DFT results

1. monoclinic GeGa2S4 (space group #12): DFT-PBEsol heat of formation -0.47 eV atom⁻¹
2. monoclinic TaAsP (space group #13), +0.8% axial strain in the [010] direction: DFT-r2SCAN maximum first-shell bond length around phosphorus 2.992 Å, average transverse strain -0.139 %
3. cubic Ni7Sb (space group #225): PET-OMat-S (machine-learned potential) (remark: without LO-TO splitting) top zone-centre optical mode 303 cm-1
4. BaNiPb2 (space group Cmcm): HSE03 density of states within about 0.2 eV of the Fermi energy 0.547 states/eV per atom